GeSiW(010) slab [Cmcm, orthorhombic], 16.1 Å thick / WC (remark: doubtful: it includes the strain energy of another functional's geometry) / E_surf: 2.11 J/m^2